First-principles data

1. SnZr2S2Se4 [C2, #5]: optB88-vdW ΔHf -1.2 eV/atom
2. Co2RhNi3Zn6 [Immm, #71]: DFT-PBEsol volume per atom 12 A^3/atom
3. Ba2BiSbO6 [R-3], -2% biaxial strain in the (0001) plane: DFT-PBEsol static dielectric constant ε0 34
4. MgSnO3 [P2_1/m, #11]: DFT-r2SCAN static dielectric constant ε0 8 [experimental value: MgSnO3 (phase not stated): static permittivity 33 (ceramic, 293 K, at 1 MHz)]
5. HgPSeS2 [C2/m, #12], keeping the ZnPSeS2 lattice: PET-OMAD-S+D3(BJ) (machine-learned potential) (remark: without LO-TO splitting) ω_max(Γ) 579 1/cm
6. MgBeCd4Se2Te4 [C2, #5], under uniaxial strain of -1% in the [010] direction: PBE0 calculated band gap 2.4 eV
7. ZrPd3Au2 [Cmmm, #65], biaxially strained by -2% in the (001) plane: DFT-HSE06 calculated band gap 0.0 eV
8. ordered Ga0.5Al0.5P [R-3m, #166]: SOGGA lowest zone-center optical phonon frequency (negative if imaginary) 54.94 1/cm
9. MgZrZnSn [Pmmm, #47]: DFT-PBEsol ΔHf -0.4 eV/atom
10. TaSnS3Te [P3m1, #156]: r2SCAN+D3(BJ) ΔHf -0.6 eV/atom
11. Ga5N2As3 [R3m, #160]: DFT-PBEsol ΔHf -0.1 eV/atom
12. Na2SrSbF [P4/mmm, #123], keeping the Na2SrBiF lattice: evGW0@r2SCAN calculated direct band gap 2.274 eV
13. Y2ScCuAg2O6 [C2]: DFT-HSE06 (remark: doubtful: it includes the strain energy of another functional's geometry) E_mix (ref. Y2ScCu3O6 and Y2ScAg3O6, both C2/m) 13.33 meV atom⁻¹
14. ScAgS2 [C2, #5]: DFT-r2SCAN ΔHf -1.5 eV/atom
15. CaSiSeO6 [P312, #149]: DFT-r2SCAN lowest zone-center optical phonon frequency (negative if imaginary) 193.7 1/cm, mean electronic dielectric constant ε∞ 3.296, n∞ (orientational average) 1.816, ne − no -0.156
16. Cd3Zn2Se3Te2 [Cm]: DFT-r2SCAN electron effective mass 0.10 mₑ